Ru(0001), with a quarter layer of O in hcp hollows (2×2), band of the scissor of CH2 bonded to C and two Ru (mixed with the antisymmetric deformation of CH3 bonded to C; one mode per cell) at the reacting site after the step ZnEt2 → ZnEt* + Et*, 1.0 nm² cell | rev-vdW-DF2 (remark: such values missed their lab check in r2SCAN+rVV10; the product may have lower forms) | harmonic wavenumber: 1372 cm-1
amorphous In-Ga-Zn oxide (In:Ga:Zn = 2:1:2), Zn atom (bonded to 4 O; 2.98 Å from the defect) at interstitial H (charge +1; as a hydroxyl; nearest metals In at 2.5 Å, In at 2.5 Å, In at 2.7 Å, Zn at 3.0 Å and In at 3.3 Å) | r2SCAN (remark: not checked against measurements; a learned potential made the glass; without the cell's charged background, about 0.2 eV higher per unit of positive charge; with the core hole its sign may differ) | initial-state Zn 1s binding-energy shift (relative to its element's mean in the defect-free film): 0.10 eV | initial-state Zn 1s binding-energy shift (relative to the same atom without the defect): 0.04 eV
interstitial O near the interface of amorphous Al2O3 on amorphous InGa3Zn2O8, 5.8 Å into the amorphous InGa3Zn2O8 from interface 1, bonded to 1 O at charge +2, bonded to 1 Ga + 2 In + 1 Zn at charge -2 | HSE06 (remark: one site in one model) | net spin moment (charge state +1): 1 μB | length of the O atom's shortest bond, to O (charge state +1): 1.296 Å | intrinsic atomic orbital (IAO) charge of the O atom (charge state +1): -0.28 e | largest Hirshfeld spin of one atom, on O (charge state +1): 0.54 μB
InGaZnO4 [P2/m], Li on Zn's site next to interstitial F, Ga and Zn ordered in rows, charge -1, spin 1/2, about C1 symmetry, nucleus: Ga with 1 F at 1.87 Å and 5 O at 1.90 to 2.14 Å, 2.14 Å from the atom with the most spin | DD-PBE0 on HSE06 geometries (remark: the isotropic part lacks core polarization) | isotropic ⁶⁹Ga hyperfine coupling a: -40.3 MHz | axial ⁶⁹Ga hyperfine coupling b (A∥ = a + 2b): 0.80 MHz
romarchite (SnO), H interstitial paired with a H interstitial (H$_{i}$–H$_{i}$), charge +2, C1 symmetry, local vibrational mode: the 6th highest of 6, a bend or wag of H across its bond to O | r2SCAN (remark: the structure may be metastable in r2SCAN) | share of the mode's kinetic energy (on the defect's H with the shorter distance to its nearest O): 0.96 | share of the mode's kinetic energy (on an O 0.98 Å from the defect's H): 0.02 | angle of the motion from the c axis (for the defect's H with the shorter distance to its nearest O): 68 degrees
surface reaction NH$_{3}$_ads → NH$_{2}$_ads + H_ads on Mo(321) with 7.2 × 10¹⁴ cm⁻² of preadsorbed Br, lateral cell area: 1.11 nm² | RPBE//rev-vdW-DF2 (remark: not checked against measurements) | reaction energy (each species adsorbed separately): -0.76 eV
bare WC(0001), ending in W, ordered monolayer of the thiol C10H5F17S (R-SH → RS* + ½ H2, R = 1H,1H,2H,2H-perfluorodecyl), 3.42 × 10¹⁴ molecules/cm², 1 per cell | r²SCAN+rVV10 on rev-vdW-DF2 geometries (remark: not checked against measurements) | reaction energy per molecule (from the uncoated surface and the gas, negative if favourable): -3.49 eV | work function of the uncoated surface: 5.14 eV
Al(CH$_{3}$)$_{3}$···PH$_{3}$ precursor complex on the gas-phase protolysis pathway to Al(CH$_{3}$)$_{2}$(PH$_{2}$) + CH$_{4}$, in the singlet electronic state | ωB97X-D3(BJ) | H-C distance (bond that the reaction forms): 3.89 Å | H-C Mayer bond order (bond that the reaction forms): 0.00